crystal & case & method & remark & total electron-impact ionization cross section at 70 eV [Å²] & total electron-impact ionization cross section at 100 eV [Å²] & total electron-impact ionization cross section at 200 eV [Å²] & total electron-impact ionization cross section at 500 eV [Å²] & total electron-impact ionization cross section at 1000 eV [Å²] \\
\hline
gaseous ReO2(OMe) & name: methoxodioxorhenium & binary-encounter-Bethe (BEB) theory on Hartree-Fock orbitals with an ωB97M-V threshold & not checked against measurements; Hartree-Fock's electronic state may differ from DFT's & 10.4 & 10.6 & 9.06 & 5.64 & 3.50 \\
gaseous CuS & name: copper monosulfide & binary-encounter-Bethe (BEB) theory on Hartree-Fock orbitals with an ωB97M-V threshold & not checked against measurements; Hartree-Fock's electronic state may differ from DFT's & 7.14 & 6.96 & 5.81 & 3.74 & 2.40 \\
gaseous Ru(C2H4)(CO)2 & name: dicarbonyl(ethylene)ruthenium & binary-encounter-Bethe (BEB) theory on Hartree-Fock orbitals with an ωB97M-V threshold & not checked against measurements; Hartree-Fock's electronic state may differ from DFT's & 15.8 & 15.8 & 13.0 & 7.93 & 4.88 \\
gaseous SiH2Cl & name: chlorosilyl radical & binary-encounter-Bethe (BEB) theory on Hartree-Fock orbitals with an ωB97M-V threshold & not checked against measurements & 7.23 & 6.78 & 5.08 & 2.84 & 1.69 \\
gaseous chd & name: 1,3-cyclohexadiene & binary-encounter-Bethe (BEB) theory on Hartree-Fock orbitals with an ωB97M-V threshold & not checked against measurements & 13.9 & 13.5 & 10.6 & 6.22 & 3.76 \\
gaseous SnMe(OMe) & name: methoxo(methyl)tin & binary-encounter-Bethe (BEB) theory on Hartree-Fock orbitals with an ωB97M-V threshold & not checked against measurements & 11.5 & 11.0 & 8.63 & 5.00 & 3.02 \\
gaseous RhH(PF3) & name: hydrido(trifluorophosphine)rhodium & binary-encounter-Bethe (BEB) theory on Hartree-Fock orbitals with an ωB97M-V threshold & not checked against measurements; Hartree-Fock's electronic state may differ from DFT's & 11.1 & 11.4 & 9.91 & 6.30 & 3.95 \\
gaseous Ir(CO)(PF3) & name: carbonyl(trifluorophosphine)iridium & binary-encounter-Bethe (BEB) theory on Hartree-Fock orbitals with an ωB97M-V threshold & not checked against measurements; Hartree-Fock's electronic state may differ from DFT's & 13.1 & 13.4 & 11.5 & 7.27 & 4.55 \\
gaseous SiCl3 & name: silicon trichloride & binary-encounter-Bethe (BEB) theory on Hartree-Fock orbitals with an ωB97M-V threshold & not checked against measurements & 11.7 & 11.2 & 8.62 & 4.91 & 2.94 \\
gaseous Zn(CH2tBu)Cl & name: chloro(neopentyl)zinc & binary-encounter-Bethe (BEB) theory on Hartree-Fock orbitals with an ωB97M-V threshold & not checked against measurements & 18.6 & 18.3 & 14.7 & 8.87 & 5.48 \\
gaseous PH(NHMe)2 & name: bis(methylamino)phosphine & binary-encounter-Bethe (BEB) theory on Hartree-Fock orbitals with an ωB97M-V threshold & not checked against measurements & 14.1 & 13.6 & 10.7 & 6.26 & 3.79 \\
gaseous WOF & name: fluorooxotungsten & binary-encounter-Bethe (BEB) theory on Hartree-Fock orbitals with an ωB97M-V threshold & not checked against measurements; Hartree-Fock's electronic state may differ from DFT's & 6.48 & 6.60 & 5.68 & 3.58 & 2.24 \\
gaseous SnHCl2 & name: dichlorohydridotin & binary-encounter-Bethe (BEB) theory on Hartree-Fock orbitals with an ωB97M-V threshold & not checked against measurements & 10.4 & 9.75 & 7.34 & 4.12 & 2.45 \\
gaseous PH(OMe) & name: hydrido(methoxo)phosphorus & binary-encounter-Bethe (BEB) theory on Hartree-Fock orbitals with an ωB97M-V threshold & not checked against measurements & 7.99 & 7.78 & 6.17 & 3.62 & 2.19 \\
gaseous pyridine & - & binary-encounter-Bethe (BEB) theory on Hartree-Fock orbitals with an ωB97M-V threshold & not checked against measurements & 11.7 & 11.5 & 9.25 & 5.48 & 3.34 \\
gaseous SiF2I & name: difluoroiodosilyl radical & binary-encounter-Bethe (BEB) theory on Hartree-Fock orbitals with an ωB97M-V threshold & not checked against measurements & 8.94 & 8.68 & 6.95 & 4.16 & 2.55 \\